Fe2Pt (space group P-3m1) (at 5 GPa) was studied in PBEsol, where its net magnetic moment equals 2.01 μB per atom.
Within r²SCAN+rVV10, PtCuNi (space group P3m1) (remark: doubtful) is found to have a net magnetic moment of 0.29 μB per atom.
CaVSe3 (space group Pnma) was studied in LDA, where its net magnetic moment equals 0.20 μB per atom.
Within PBEsol+SOC, Fe2B (space group I4/mcm) (at 4.5 GPa) is found to have a net magnetic moment of 1.04 μB per atom. Measurements on Fe2B (I4/mcm) at ambient pressure find a saturation moment per atom of 1.27 μB (0 K, absolute saturation).
Within WC, L10 MnRh (on the lattice of VRh) is found to have a net magnetic moment of 0.95 μB per atom.
Mn4Ru8SbAs3 (space group Pm-3m) (-2.25% uniaxial strain along [001]) was studied in AM05, where its net magnetic moment equals 0.99 μB per atom.
RbCrSe2O8 (space group P-3) (on the lattice of RbCrS2O8) was studied in r2SCAN, where its net magnetic moment equals 0.25 μB per atom.
NbMnNi2 (space group I4/mmm) (spins parallel) was studied in LDA, where its net magnetic moment equals 0.49 μB per atom.
BaNiC2O6 (space group R-3m) was studied in HISS (remark: not the ground state), where its net magnetic moment equals 0.20 μB per atom.
Within SOGGA, Co4AlB (space group I422) (spins 120° spiral) is found to have a net magnetic moment of 0.00 μB per atom.
Within PBEsol+SOC, Fe5Ir (space group P4/mmm) is found to have a net magnetic moment of 1.94 μB per atom.
Within PBEsol, Sc3VFe4 (space group R-3m) is found to have a net magnetic moment of 0.10 μB per atom.
Ir5Co (space group Amm2) (spins up-up-down-down) was studied in OFR2, where its net magnetic moment equals 0.00 μB per atom.
Within r²SCAN+rVV10, YFe2Al2 (space group I4/mmm) is found to have a net magnetic moment of 0.77 μB per atom.
Sc2TiSbO6 (space group R3) was studied in r2SCAN, where its net magnetic moment equals 0.10 μB per atom.
Within HSE06, MnGeSe4 (space group P2/m) (spins alternating (010) planes) is found to have a net magnetic moment of 0.00 μB per atom.